DFT results

Task: estimate the BEEF-vdW result for ZrPt6Ag (#123).
Answer: electronic DOS in a window of about ±0.4 eV centered on the Fermi energy 0.821 states/eV per atom